DFT results

## B₂CoNi in No. 31
PET-OMat-S (machine-learned potential) results
lowest optical phonon at the zone centre (negative if imaginary): 186.4 cm⁻¹